rev-vdW-DF2//r²SCAN+rVV10 gives CO adsorbed on Ge(100)-(2×1), with one SH and one H on each dimer, and every SH on the same side of the row (coverage 0.78 per nm², intact) (remark: not checked against measurements) an adsorption energy (negative if bound) of -0.12 eV.

G0W0@ωB97X-D3(BJ)//ωB97X-D3(BJ) predicts that gaseous SeF5 (name: selenium pentafluoride) (remark: not checked against measurements) has an ionization energy of occupied level 13, counted from the highest, degenerate levels grouped of 38.1 eV, an ionization energy of occupied level 14, counted from the highest, degenerate levels grouped of 38.5 eV and an ionization energy of occupied level 15, counted from the highest, degenerate levels grouped of 40.5 eV.

ωB97X-D3(BJ) predicts that the transition state of the gas-phase ligand exchange Pt(acac)2 + SiCl4 → Pt(acac)Cl + SiCl3OC(CH3)(CHC(CH3)(O)) (singlet path, step 2 of 2; acac: acetylacetonate) has a magnitude of the imaginary vibrational frequency of 26 cm-1 and a sum of Hirshfeld charges on the atoms of the first reactant of 0.19 e.

DFT-HSE06 gives Re on As's site in alpha-As2Te3 [C2/m] (on the 4i site with 6 Te neighbours at a mean 2.87 Å) (remark: this charge state isn't settled) a closest rhenium–tellurium distance, charge state +3 of 2.56 Å, a displacement of Re from the lattice site in charge state +3 of 0.06 Å, a closest rhenium–tellurium distance, charge state +1 of 2.65 Å, a displacement of Re from the lattice site in charge state +1 of 0.11 Å, a closest rhenium–tellurium distance, charge state 0 of 2.67 Å and a displacement of Re from the lattice site in charge state 0 of 0.16 Å.

DFT-HSE06 gives the La-H pair (La<sub>Hf</sub>–H<sub>i</sub>) in ordered Hf<sub>0.5</sub>Zr<sub>0.5</sub>O<sub>2</sub> [Pc, No. 7] (polar orthorhombic phase, Hf and Zr in alternate (001) planes, charge +1, spin 1/2, about C1 symmetry, nucleus: H with 1 O at 0.98 Å, 1 Zr at 2.41 Å, 1 Hf at 2.47 Å and 1 La at 2.92 Å, part of the defect, 5.01 Å from the atom with the most spin) (remark: a lower, rearranged state exists) a smallest-magnitude principal value of the ¹H hyperfine tensor of -0.43 MHz, an intermediate-magnitude principal value of the ¹H hyperfine tensor of -0.47 MHz and a largest-magnitude principal value of the ¹H hyperfine tensor of 0.95 MHz.

DFT-HSE06 predicts that Mn on Ga's site next to Sn on Ga's site in wurtzite GaN [P63mc] (charge +1, spin 2, about C1 symmetry, nucleus: Ga with 4 N at 1.92 to 1.96 Å, 3.26 Å from the atom with the most spin) (remark: the isotropic part lacks core polarization) has a gallium-69 contact hyperfine constant of 17.4 MHz and an anisotropic part (A∥ − a<sub>iso</sub>)/2 of the ⁶⁹Ga hyperfine interaction of 1.11 MHz.

r²SCAN+rVV10 gives the removal of one surface atom as NbF(g) on initially bare NbN(100) after substitution of 2.6 N per nm², each by 3 F (0.78 nm² surface cell) (remark: not checked against measurements; an upper bound) a lowest removal energy found among the sites, with any ligands supplied by the surface of 7.68 eV.

HSE06 on r²SCAN geometries gives bulk SiGe (F-43m) in which Mn substitutes for 6.25% of the Ge (N_Mn = 1.5×10²¹ cm⁻³) (ordered alloy, periodically repeated neutral dopants, lattice constants fixed at the undoped r2SCAN values, no SOC) (remark: not checked against measurements; its carriers are neither clearly free nor bound) a CBM shift upon doping, with host-core alignment of 0.067 eV, an unfolded weight at the conduction band edge E<sub>c</sub> of 82 % and a manganese character of the conduction band edge of 13 %.